DFT results

MgZnTe2 [R3m], +1.5% biaxial strain in the (0001) plane, other dimensions held / PBEsol / energy relative to the unstrained cell 3.392 meV/atom / mean in-plane stress, positive in tension 1.376 GPa
Cl2 F4 Hf1 Rb2 [#12] / HSE06 / formation energy -3.09 eV per atom
C1 Hf1 N3 Nb3 [#38] / r2SCAN / lattice constant a 3.157 Å / lattice constant b 6.308 Å / lattice constant c 8.980 Å / density 9.495 g/cm³ / mean distance to the nearest neighbour 2.190 Å
Ag1 N1 Ti2 Zr1 [#123], +2% uniaxial strain along [110] / r2SCAN / mean transverse strain -0.511 %